First-principles data

| Compound | Space group | System | Functional | Remark | Result | measured |
|---|---|---|---|---|---|---|
| 3R-CuInO<sub>2</sub> | - | [11-20] axis strained uniaxially by -1.5% | DFT (PBEsol) | - | strain energy 1.280 meV/atom; tension-positive uniaxial stress -2.014 GPa | - |
| SnO<sub>2</sub> | Cc | - | hybrid DFT (HSE06) | doubtful: it includes the strain energy of another functional's geometry | E<sub>form</sub> -1.34 eV/atom | SnO2 (P42/mnm): formation enthalpy = -138.7 kcal/mol (298 K, CO/CO2 equilibrium) |
| 4H-SnS<sub>2</sub> | P6<sub>3</sub>mc | under an applied pressure of 6 GPa | r2SCAN+D3(BJ) | - | unit-cell parameter a 3.588 angstrom; c lattice constant 10.92 angstrom; ρ 4.987 g cm⁻³; average nearest-neighbour interatomic distance 2.534 angstrom; shortest S–X distance (X in the first shell) 2.533 angstrom; maximum first-shell S–neighbour separation r<sub>max</sub> 2.537 angstrom | SnS2 (berndtite, P-3m1) at ambient pressure: density = 4.5 g/cm³ (synthetic); SnS2 (berndtite-4H, P63mc) at ambient pressure: a = 3.65, c = 11.8 Å |
| RbRhSe<sub>2</sub> | R-3m | - | PET-OMat-S (machine-learned potential) | - | E<sub>form</sub> -0.68 eV/atom | - |
| ordered SnSi<sub>0.25</sub>Ge<sub>0.75</sub>Se<sub>3</sub> | P1 | - | DFT (LDA) | doubtful: it includes the strain energy of another functional's geometry | mixing enthalpy with respect to P21/c SnGeSe<sub>3</sub> and P21/c SnSiSe<sub>3</sub> -0.808 meV/atom | - |
| Rb<sub>2</sub>TeO<sub>4</sub> | I4/mmm | - | LAK | - | theoretical lowest direct bandgap 2.879 eV | - |
| In5GaAsPSb4 | Cm | +1% uniaxial strain along [100] | BEEF-vdW | without LO-TO splitting | highest optical phonon frequency at Γ 271 cm^-1 | - |
| NiCuP<sub>2</sub> | P-3m1 | - | AM05 | - | average DOS within approximately ±0.4 eV of the Fermi level 0.342 states/eV per atom | - |